| Compound | Symmetry | System | Functional | Remark | Isotropic ²⁹Si hyperfine coupling a [MHz] | Axial ²⁹Si hyperfine coupling b (A∥ = a + 2b) [MHz] |
|---|---|---|---|---|---|---|
| β-silicon carbide | - | P(Si)–V(Si), 3C polytype, charge 0, spin 3/2, about Cs symmetry, nucleus: Si with 4 C at 1.84 to 1.90 Å, 3.72 Å from the atom with the most spin, mean of 2 alike | PBEsol on HSE06 geometries | the isotropic part lacks core polarization | 6.99 | 0.07 |
| c-silicon | - | Zn(Si)–Cr(i), charge 0, spin 2, about Cs symmetry, nucleus: Si with 4 Si at 2.33 to 2.36 Å, 4.88 Å from the atom with the most spin | r²SCAN on HSE06 geometries | the isotropic part lacks core polarization | -11.1 | -0.84 |
| beta-silicon nitride | - | Ir(Si) center, charge -2, spin 1/2, about C1 symmetry, nucleus: Si with 4 N at 1.63 to 1.77 Å, 3.04 Å from the atom with the most spin | HSE06 | the ground state is unsure; the isotropic part lacks core polarization | -11.7 | -1.01 |
| zinc-blende SiGe | #216 | Mn(Si) center, an ordered alloy, charge 0, spin 3/2, about C3v symmetry, nucleus: Si with 4 Ge at 2.40 Å, 7.84 Å from the atom with the most spin, mean of 6 alike | HSE06 | may be spin-contaminated; sensitive to the k-mesh; the isotropic part lacks core polarization | 1.01 | 0.61 |